gaseous Co(tmeda), name: (tetramethylethylenediamine)cobalt; PBE0-D3(BJ)//ωB97X-D3(BJ) (remark: not checked against measurements; a ground state's spin is unsure); adiabatic IE 4.38 eV; electron affinity (adiabatic, anion in loosely held pieces) 0.17 eV